[PET-OMAD-S (machine-learned potential)] 2H-Si, ε_biax = -1.5% in the (10-10) plane: energy relative to the unstrained cell = 5.107 meV/atom, mean in-plane stress, positive in tension = -2.759 GPa